Simulation summary

DFT (LDA) run on Ir3InAl2 (P4/mmm), neutral Ir vacancy (8-fold site), 24-atom cell finished: electronic DOS in a window of about ±0.4 eV centered on the Fermi energy = 0.284 states/eV per atom
DFT-r2SCAN run on (11-20) trigonal As2 Cu1 Lu1 Zn1 surface (P3m1), 6.0 Å thick layer finished: EA = 3.9 eV